The reaction N-H* + WF6 → N-WF5* + HF (first ligand exchange) on α-cristobalite SiO2(101) functionalized with 4.9 NH2 groups per square nanometer (simulation box cross-sectional area: 1.63 nm2) was studied in transition-state theory on r²SCAN+rVV10 (remark: this method missed its lab check on barriers; the products lie above the transition state; the surface is metastable, as it has a lower form), where its log10 of the barrier-crossing rate in s⁻¹ per vacant site from the gas phase at 100 °C and 1 Torr equals 3.1, its log10 of the barrier-crossing rate in s⁻¹ per vacant site from the gas phase at 200 °C and 1 Torr equals 2.4, its log10 of the barrier-crossing rate in s⁻¹ per vacant site from the gas phase at 300 °C and 1 Torr equals 1.9, its log10 of the barrier-crossing rate in s⁻¹ per vacant site from the gas phase at 400 °C and 1 Torr equals 1.6, its log10 k for the surface reaction of the adsorbed reactant (k in s⁻¹, 100 °C) equals 4.6 and its log10 k for the surface reaction of the adsorbed reactant (k in s⁻¹, 200 °C) equals 6.2.